Simulation summary

1. MgNi2Sb (111) surface [Fm-3m], terminated by Ni over Sb: DFT-r2SCAN work function 4.3 eV
2. D019 Co3Pt (10-10) surface, terminated by Pt over Co: DFT-r2SCAN work function 5.0 eV
3. La3Al4Ge6 (0001) surface [P-3m1], terminated by Al over Ge and La: DFT-r2SCAN work function 4.2 eV
4. Ag2SnSe3 [Imm2], (110) surface, ending in half a plane of Ag over Se and Ag: r²SCAN+rVV10 work function 5.9 eV
5. tetragonal NbRu (001) surface, terminated by Ru over Nb: DFT-r2SCAN work function 4.2 eV
6. B2 MgRh (111) surface, terminated by a half-occupied layer of Rh over Mg: DFT-r2SCAN work function 4.1 eV
7. ScCuGe [P-62m], (10-10) surface, ending in ScCuGe over Cu: DFT-r2SCAN work function 3.7 eV
8. YPdGa (001) surface [Pnma], terminated by Ga over Pd: DFT-r2SCAN work function 4.1 eV
9. TaRu [P4/mmm], (001) surface, ending in half a plane of Ru over Ta: DFT-r2SCAN work function 3.9 eV
10. La2In (0001) surface [P-6m2], terminated by a half-occupied layer of La over LaIn: DFT-r2SCAN work function 2.8 eV
11. CoAs2 [Pnnm], (001) surface, ending in half a plane of CoAs2 over CoAs2: DFT-r2SCAN work function 4.7 eV
12. Mg9InBi2 (001) surface [P4/mmm], terminated by MgBi over 2 Mg: DFT-r2SCAN work function 3.9 eV
13. CaLaPtCu [Amm2], (011) surface, ending in Ca over Pt: DFT-r2SCAN work function 2.5 eV
14. La4AlSi3 (001) surface [Pmm2], terminated by La over Si, Si, La and La: DFT-r2SCAN work function 2.2 eV
15. ZrFe4Al8 (101) surface [I4/mmm], terminated by Al over Fe2Al2: DFT-r2SCAN work function 4.2 eV
16. Sc2Ni (110) surface [Fd-3m], terminated by a half-occupied layer of Ni over 2 Sc: DFT-r2SCAN work function 3.3 eV
17. Mg3HfRh4 [P4/mmm], (001) surface, ending in 2 Mg over 2 Rh: DFT-r2SCAN work function 2.9 eV
18. LuCu2 (011) surface [Imma], terminated by Cu over LuCu: DFT-r2SCAN work function 3.9 eV
19. Mg (101) surface [I4/mmm], terminated by Mg over Mg: DFT-r2SCAN work function 3.8 eV [experiment: Mg (P63/mmc): work function 3.7 eV (photoelectric)]
20. CaLaSn (101) surface [I4/mmm], terminated by Ca over La: DFT-r2SCAN work function 2.7 eV
21. PdAgAu2 (100) surface [P4/mmm], terminated by AgAu over PdAu: DFT-r2SCAN work function 4.7 eV
22. HfTe (10-10) surface [P-6m2], terminated by Hf over Te: DFT-r2SCAN work function 3.3 eV
23. Cr3Pt (110) surface [Pm-3n], terminated by Cr over Pt: DFT-r2SCAN work function 3.9 eV
24. Y5Hf3N8 (0001) surface [R-3m], terminated by a half-occupied layer of Y over 4 N: DFT-r2SCAN work function 3.5 eV